1. tetragonal InZrSc2 in I-4m2, No. 119, (100) surface plane, 4.3 Å film: r2SCAN average DOS within approximately ±0.2 eV of the Fermi level 1.468 states/eV per atom